First-principles data

PBEsol gives Ba₂SrTi₃O₉ (barium strontium titanium oxide) in P4mm, tetragonal (+1.6% (001) biaxial strain) a calculated band gap of 1.8 eV.
GW (G0W0 from LDA) predicts that Al₃As₂Sb in P3m1, trigonal (+4.5% shear deformation between [112̄0] and [11̄00]) has a calculated band gap of 0.8 eV.